Calculated properties

According to rev-vdW-DF2//r²SCAN+rVV10, the reaction Al(CH3)2* + F* + Al(CH3)3(g) → Al(CH3)3* + AlF(CH3)2(g) at a top Al atom (originally bonded to 5 F) on α-AlF3(11-20) (1.39 nm² cell) (remark: not checked against measurements; a state may be metastable; includes a rearrangement of the surface) has a reaction energy of ligand uptake of 0.44 eV.
According to ωB97M-V//r²SCAN+rVV10, the reaction AlCl* + F* + HCl(g) → AlCl2* + HF(g) at a top Al atom (originally bonded to 2 O and 2 F) on amorphous Al2O3 with 7.2×10¹⁴ F atoms/cm² (lateral cell area of 1.11 nm²) (remark: not checked against measurements; a state may be metastable; one patch of a glass that a learned potential made; the surface is metastable, as it has a lower form) has a reaction energy of ligand uptake of 0.36 eV.
According to RPBE//r²SCAN+rVV10, the reaction Hf* + Hacac(g) → Hf(acac)* + H* (on O) at a top Hf atom (originally bonded to 6 O) on clean m-HfO2(-111) (lateral cell area of 1.31 nm²) (remark: not checked against measurements) has a reaction energy of ligand uptake of -0.90 eV.
According to rev-vdW-DF2//r²SCAN+rVV10, the reaction ZrBr2* + F* + HBr(g) → ZrBr3* + HF(g) at a top Zr atom (originally bonded to 6 F) on β-ZrF4 (100) surface (lateral cell area of 1.54 nm²) (remark: not checked against measurements; a state may be metastable) has a reaction energy of ligand uptake of 0.66 eV.
At the rev-vdW-DF2//r²SCAN+rVV10 level, the reaction Hf(tfac)* + Htfac(g) → Hf(tfac)2* + H* (on O) (tfac = trifluoroacetylacetonate) at a top Hf atom (originally bonded to 6 O) on clean m-HfO2(-111) (lateral cell area of 1.31 nm²) (remark: not checked against measurements; a state may be metastable) shows a reaction energy of ligand uptake of -1.94 eV.